| Crystal | Symmetry | System | Functional | Result |
|---|---|---|---|---|
| Zr6RhAs2 | #157 | - | r2SCAN | lattice constant a 7.589 Å; lattice constant c 3.604 Å |
| Ta6CN2 | #164 | - | r2SCAN | lattice constant a 3.095 Å; lattice constant c 14.65 Å |
| Sc5Ru4Pt | #123 | - | r2SCAN | lattice constant a 3.208 Å; lattice constant c 16.05 Å; density 8.284 g/cm³; mean distance to the nearest neighbour 2.752 Å; shortest distance between two atoms 2.718 Å |
| Cd3Se2Te | #44 | P_{Se} defect, 1/10 substitution | r2SCAN | lattice constant a 4.403 Å; lattice constant b 13.28 Å; lattice constant c 6.275 Å; mean distance from the doped site to its 4 nearest neighbours 2.502 Å; change in volume per atom -0.939 % |
| ordered In0.75Ga0.25S | #10 | Se_{S} defect (site 1 of 4), 1/16 substitution | r2SCAN | lattice constant a 4.798 Å; lattice constant b 3.885 Å; lattice constant c 20.80 Å; mean distance from the doped site to its 3 nearest neighbours 2.649 Å; change in volume per atom 0.845 % |
| 1T-platinum diselenide | - | Sb_{Pt} defect, 1/9 substitution | r²SCAN+D3(BJ) | lattice constant a 3.727 Å; lattice constant c 5.440 Å; mean distance from the doped site to its 6 nearest neighbours 2.681 Å; change in volume per atom 3.211 % |
| orthorhombic magnesium germanium nitride | - | Be_{Ge} defect, 1/8 substitution | r2SCAN | lattice constant a 5.513 Å; lattice constant b 6.536 Å; lattice constant c 5.149 Å; mean distance from the doped site to its 4 nearest neighbours 1.768 Å; change in volume per atom -1.183 % |
| magnesium indium selenide (MgIn2Se4) | #111 | Br_{Se} defect, 1/16 substitution | r2SCAN | lattice constant a 5.906 Å; lattice constant c 5.892 Å; mean distance from the doped site to its 3 nearest neighbours 2.785 Å; change in volume per atom 2.238 % |
| purple plague (AuAl2) | #225 | Pb_{Al} defect, 1/16 substitution | r2SCAN | lattice constant a 6.071 Å; mean distance from the doped site to its 4 nearest neighbours 2.757 Å; change in volume per atom 3.038 % |
| Ag2HgSiSe2Te2 | #5 | Li_{Hg} defect, 1/4 substitution | r2SCAN | lattice constant a 13.55 Å; lattice constant b 6.076 Å; lattice constant c 6.067 Å; mean distance from the doped site to its 4 nearest neighbours 2.689 Å; change in volume per atom -0.863 % |
| silver tetracyanoborate (AgBC4N4) | #215 | Al_{N} defect, 1/16 substitution | r2SCAN | lattice constant a 5.792 Å; mean distance from the doped site to its nearest neighbour 1.889 Å; change in volume per atom 2.186 % |
| SrCa3O4 | Pm-3m | Ag substituting for Sr, 1 in 4 | r2SCAN | lattice constant a 4.864 Å; mean distance from the doped site to its 6 nearest neighbours 2.409 Å; change in volume per atom -2.280 % |
| Zr3In2Al | P4/mmm | Tl substituting for Al, 1 in 4 | r2SCAN | lattice constant a 3.115 Å; lattice constant c 13.18 Å; mean distance from the doped site to its 12 nearest neighbours 3.064 Å; change in volume per atom 1.336 % |
| CdS | Pmmn | - | r2SCAN | lattice constant a 4.187 Å; lattice constant b 12.89 Å; lattice constant c 6.162 Å |
| Pd8Si2P | #2 | - | r2SCAN | lattice constant a 4.021 Å; lattice constant b 5.596 Å; lattice constant c 7.611 Å |
| ordered In0.375Ga0.625P0.25As0.75 | #1 | Be_{Ga} defect (site 1 of 5), 1/10 substitution | r2SCAN | lattice constant a 4.015 Å; lattice constant b 9.143 Å; lattice constant c 10.79 Å; mean distance from the doped site to its 4 nearest neighbours 2.318 Å; change in volume per atom -1.870 % |